ZrPt2Au in I4/mmm, tetragonal
functional: DFT-r2SCAN
plasma frequency ωp: 4.69 eV
√⟨v_F²⟩: 6.96 ×10⁵ m/s
ρλ: 16.1 ×10⁻¹⁶ Ω m²
smallest principal plasma frequency: 4.29 eV
plasma frequency along the direction where it is highest: 5.41 eV
figure of merit ρλ along the optimal transport axis: 12.0 ×10⁻¹⁶ Ω m²

YGe in Pnma
functional: DFT-r2SCAN
plasma frequency ωp: 3.69 eV
√⟨v_F²⟩: 5.35 ×10⁵ m/s
ρλ: 19.7 ×10⁻¹⁶ Ω m²
smallest principal plasma frequency: 2.20 eV
plasma frequency along the direction where it is highest: 5.38 eV
figure of merit ρλ along the optimal transport axis: 9.48 ×10⁻¹⁶ Ω m²

SnS in Amm2, orthorhombic
functional: r2SCAN+rVV10
plasma frequency ωp: 1.20 eV
√⟨v_F²⟩: 5.84 ×10⁵ m/s
ρλ: 204 ×10⁻¹⁶ Ω m²
smallest principal plasma frequency: 1.16 eV
plasma frequency along the direction where it is highest: 1.28 eV
figure of merit ρλ along the optimal transport axis: 199 ×10⁻¹⁶ Ω m²

La6RhSe3S2 in C2/m
functional: r2SCAN+rVV10
plasma frequency ωp: 2.34 eV
√⟨v_F²⟩: 3.23 ×10⁵ m/s
ρλ: 32.2 ×10⁻¹⁶ Ω m²
smallest principal plasma frequency: 1.95 eV
plasma frequency along the direction where it is highest: 2.83 eV
figure of merit ρλ along the optimal transport axis: 24.3 ×10⁻¹⁶ Ω m²

HfTi2Ni2Pd2As4 in Pm, monoclinic
functional: DFT-r2SCAN
plasma frequency ωp: 0.92 eV
√⟨v_F²⟩: 1.91 ×10⁵ m/s
ρλ: 116 ×10⁻¹⁶ Ω m²
smallest principal plasma frequency: 0.69 eV
plasma frequency along the direction where it is highest: 1.11 eV
figure of merit ρλ along the optimal transport axis: 75.6 ×10⁻¹⁶ Ω m²

Cr2Co3Ir3 in Amm2, orthorhombic
functional: DFT-r2SCAN
plasma frequency ωp: 3.62 eV
√⟨v_F²⟩: 2.66 ×10⁵ m/s
ρλ: 12.0 ×10⁻¹⁶ Ω m²
smallest principal plasma frequency: 3.44 eV
plasma frequency along the direction where it is highest: 3.75 eV
figure of merit ρλ along the optimal transport axis: 11.5 ×10⁻¹⁶ Ω m²

InGa4Al in C2/m, monoclinic
functional: DFT-r2SCAN
plasma frequency ωp: 7.01 eV
√⟨v_F²⟩: 11.2 ×10⁵ m/s
ρλ: 11.9 ×10⁻¹⁶ Ω m²
smallest principal plasma frequency: 5.76 eV
plasma frequency along the direction where it is highest: 7.60 eV
figure of merit ρλ along the optimal transport axis: 10.2 ×10⁻¹⁶ Ω m²

Sc3Al3C in Fd-3m, cubic
functional: DFT-r2SCAN
plasma frequency ωp: 2.42 eV
√⟨v_F²⟩: 2.49 ×10⁵ m/s
ρλ: 22.3 ×10⁻¹⁶ Ω m²

CaCoPtGe2 in I-4m2, tetragonal
functional: DFT-r2SCAN
plasma frequency ωp: 3.35 eV
√⟨v_F²⟩: 4.76 ×10⁵ m/s
ρλ: 22.0 ×10⁻¹⁶ Ω m²
smallest principal plasma frequency: 3.24 eV
plasma frequency along the direction where it is highest: 3.56 eV
figure of merit ρλ along the optimal transport axis: 21.1 ×10⁻¹⁶ Ω m²

Sr2Zn5Ge in Cmcm, orthorhombic
functional: DFT-r2SCAN
plasma frequency ωp: 3.14 eV
√⟨v_F²⟩: 3.76 ×10⁵ m/s
ρλ: 20.9 ×10⁻¹⁶ Ω m²
smallest principal plasma frequency: 2.75 eV
plasma frequency along the direction where it is highest: 3.57 eV
figure of merit ρλ along the optimal transport axis: 17.2 ×10⁻¹⁶ Ω m²

Ti6CrBi2 in P-62m, hexagonal
functional: DFT-r2SCAN
plasma frequency ωp: 1.31 eV
√⟨v_F²⟩: 1.28 ×10⁵ m/s
ρλ: 39.8 ×10⁻¹⁶ Ω m²
smallest principal plasma frequency: 1.25 eV
plasma frequency along the direction where it is highest: 1.43 eV
figure of merit ρλ along the optimal transport axis: 33.8 ×10⁻¹⁶ Ω m²

Zr3WFe8 in R3m, rhombohedral
functional: DFT-r2SCAN
plasma frequency ωp: 2.72 eV
√⟨v_F²⟩: 2.75 ×10⁵ m/s
ρλ: 20.2 ×10⁻¹⁶ Ω m²
smallest principal plasma frequency: 2.65 eV
plasma frequency along the direction where it is highest: 2.75 eV
figure of merit ρλ along the optimal transport axis: 19.4 ×10⁻¹⁶ Ω m²